WOCl4 adsorbed on bare CoSi2(111), ending in a Si-Co-Si trilayer (coverage 0.91 per nm², intact) was studied in r2SCAN+rVV10 (remark: not checked against measurements; partly dissociated, with a bond stretched by over 18%; at best metastable, as a reacted form is lower in r2SCAN+rVV10), where its E_ad (negative values indicate attraction to the surface) equals -2.27 eV.
octafluorocyclobutane adsorbed on Ge(100)-(2×1), with one H on each dimer atom (adsorbed as the whole molecule, 0.78 per square nanometre) was studied in rev-vdW-DF2//r2SCAN+rVV10 (remark: not checked against measurements), where its E_ad (negative values indicate attraction to the surface) equals -0.23 eV.
Within RPBE//rev-vdW-DF2, RuF5 adsorbed on Ru/Si-terminated CsCl-type RuSi(110) precovered with 16.5 Ru per nm² (slab cell with a surface area of 0.97 nm²) (remark: the same calculation in rev-vdW-DF2 missed its lab check on clean surfaces; the program warned about an electronic state; it may split as it lands) is found to have an adsorption energy, with more negative values meaning stronger binding of -3.86 eV.
Within ωB97M-V//r2SCAN+rVV10, CoCp(CO)2 adsorbed on bare hexagonal La2O3(0001) (adsorbed as the whole molecule, 0.83 per square nanometre) (remark: not checked against measurements) is found to have an E_ad (negative values indicate attraction to the surface) of -0.99 eV.
Within rev-vdW-DF2, Ir(MeCp)(cod) adsorbed on Ir(111) precovered with 5.0 O per nm² (1.61 nm² cell, cod: 1,5-cyclooctadiene) (remark: this method missed its lab check on clean surfaces) is found to have an adsorption energy, with more negative values meaning stronger binding of -1.50 eV and a ΔΔE_ads vs. clean surface (positive = weaker binding) of -0.21 eV.
Within r2SCAN+rVV10, Mo(CO)₆/m-HfO₂(001) (clean surface) (adsorbed as the whole molecule, 0.95 per square nanometre) (remark: not checked against measurements; the surface is metastable, as it has a lower form; a bond of the surface opens) is found to have an E_ad (negative values indicate attraction to the surface) of -2.29 eV.
Within HSE06-D3//r2SCAN+rVV10, Ta(NtBu)(NEt2)3 adsorbed on bare AlN(10-10) (adsorbed as the whole molecule, 0.59 per square nanometre) (remark: not checked against measurements; partly dissociated, with a bond stretched by over 18%) is found to have an E_ad (negative values indicate attraction to the surface) of -5.16 eV.
Within rev-vdW-DF2, MoF₆ on clean Cu(100) (adsorbed as the whole molecule, 0.99 per square nanometre) (remark: the same calculation in r2SCAN+rVV10 missed its lab check) is found to have an E_ad (negative values indicate attraction to the surface) of -1.20 eV.
SF₄/m-ZrO₂(1̄11) (clean surface) (adsorbed as the whole molecule, 0.75 per square nanometre) was studied in RPBE-D3//r2SCAN+rVV10 (remark: not checked against measurements; at best metastable, as a reacted form is lower in r2SCAN+rVV10), where its E_ad (negative values indicate attraction to the surface) equals -0.45 eV.
Co(CO)₃(NO) adsorbate on Si(111) with a complete Si–H termination layer (adsorbed as the whole molecule, 0.87 per square nanometre) was studied in r2SCAN+rVV10 (remark: not checked against measurements), where its E_ad (negative values indicate attraction to the surface) equals -0.28 eV.
Within HSE06-D3//r2SCAN+rVV10, CF₂ adsorbed on InP(100)-(2×2), ending in P dimers with one H each (adsorbed as the whole molecule, 0.72 per square nanometre) (remark: not checked against measurements; at best metastable, as a reacted form is lower in r2SCAN+rVV10; a bond of the surface opens) is found to have an E_ad (negative values indicate attraction to the surface) of -1.47 eV.
dicobalt hexacarbonyl tert-butylacetylene adsorbed on hydroxylated β-Ga2O3(010), with 5.8 terminal OH and 5.8 bridging OH per nm² (adsorbed as the whole molecule, 0.73 per square nanometre) was studied in RPBE-D3//r2SCAN+rVV10 (remark: not checked against measurements), where its E_ad (negative values indicate attraction to the surface) equals -0.80 eV.
SiHCl₃ adsorbate on bixbyite Y₂O₃(111) bearing 3.1 bridging F per nm² from fluorination (adsorbed as the whole molecule, 0.52 per square nanometre) was studied in HSE06-D3//r2SCAN+rVV10 (remark: not checked against measurements; at best metastable, as a reacted form is lower in r2SCAN+rVV10), where its E_ad (negative values indicate attraction to the surface) equals -2.20 eV.
Within r2SCAN+rVV10//rev-vdW-DF2, CO on the (0001) surface of ruthenium precovered with 11.8 fluorine atoms per nm² (slab cell with a surface area of 1.02 nm²) (remark: the same calculation in rev-vdW-DF2 missed its lab check on clean surfaces) is found to have an adsorption energy, with more negative values meaning stronger binding of -1.50 eV and a ΔΔE_ads vs. clean surface (positive = weaker binding) of 0.72 eV.
RhF₆ on the Al/Rh-terminated (110) surface of RhAl at an initial F coverage of 9.9 atoms nm⁻² (slab cell with a surface area of 1.01 nm²) was studied in rev-vdW-DF2 (remark: this method missed its lab check on clean surfaces; the surface itself rearranges; the layer rearranges into a lower form than its reference; an adsorbed state may be short-lived; it may split as it lands; the layer has a lower arrangement that the search missed; the search may have missed a lower arrangement of the layer; may include a further rebuilding of the surface), where its adsorption energy, with more negative values meaning stronger binding equals -6.95 eV.
Within r2SCAN+rVV10, SiH2(NEt2)2 adsorbed on a free monolayer of WSe2 (adsorbed as the whole molecule, 0.66 per square nanometre) (remark: not checked against measurements) is found to have an E_ad (negative values indicate attraction to the surface) of -0.67 eV.